Computed values

With PET-OMat-S (machine-learned potential), we obtain for ScGaN2 [R-3m, rhombohedral] a mean atomic volume of 10.7 Å^3/atom. With DFT-r2SCAN, we obtain for the (010) face of MgBeCd2Te4 [Cm, monoclinic] (d_slab = 11.0 Å) an EA of 3.36 eV. With DFT-PBEsol, we obtain for Co3B2O6 kotoite (remark: not the ground state) a highest spin moment of any atom of 2.580 μB. Calculations on the (110) face of Si2CGe [Fmm2, orthorhombic] (d_slab = 4.9 Å) with DFT-r2SCAN yield an ionisation energy of 5.05 eV. Calculations on the (001) face of SrAg2Te2 [C2/c, monoclinic] (d_slab = 6.8 Å) with DFT-r2SCAN yield an ionisation energy of 4.87 eV. Calculations on RhNiCu4 [P4/mmm, tetragonal] with DFT-PBEsol (remark: without LO-TO splitting) yield a highest Γ-point phonon frequency of 275 cm⁻¹. Calculations on a 2D form of Hf3ZrTiSe10 with r2SCAN+D3(BJ)-ATM yield an ionisation energy of 5.79 eV. With DFT-r2SCAN, we obtain for the (10-10) surface of CoNi2Zn [R-3m] (5.1 Å film) a calculated VBM–CBM gap of 0.00 eV. Calculations on Zr6CuTe2 [P-62m] with DFT-PBEsol yield a bulk modulus K of 123 GPa. With DFT-HSE06, we obtain for the (111) surface of α′-Ag3In [Pm-3m] (9.6 Å film) a work function φ of 4.38 eV. With DFT-r2SCAN, we obtain for the (110) surface of MnCoPt2Ni2 [P2/m] (13.7 Å film) a calculated VBM–CBM gap of 0.00 eV. With DFT-PBEsol, we obtain for the (001) surface of Ba2Rh [P42/mnm] (11.4 Å film) a near-Fermi-level density of states (DOS, window half-width ≈ 0.2 eV) of 0.948 states/eV per atom. With DFT-r2SCAN, we obtain for Co_Al^× in Co3Ga2Al [P4/mmm, tetragonal] (simulation box of 24 atoms) (remark: doubtful) a near-Fermi-level density of states (DOS, window half-width ≈ 0.4 eV) of 0.424 states/eV per atom, a spin polarization ratio near the Fermi energy of -2.42 %, a total spin magnetic moment of the cell of 5.682 μB and a highest spin moment of any atom of 2.198 μB. Calculations on the (100) face of Zr3FeCu [C2/m, monoclinic] (d_slab = 11.8 Å) with DFT-r2SCAN yield a specific surface energy of 1.78 J m⁻². Calculations on Ca_Pt in PtCoO2 delafossite (7.69% Ca doping) with DFT-r2SCAN yield a lattice parameter along the a axis of 2.834 Å, a unit cell dimension c of 17.89 Å, a mean dopant–neighbour distance over the 2 closest atoms of 2.150 Å and a change in average atomic volume of 1.395 %. Calculations on the (10-10) surface of Ti3Ir2Ge3 [P-62m] (6.1 Å film) with MACE-MPA-0 (machine-learned potential) yield a specific surface energy of 1.99 J m⁻².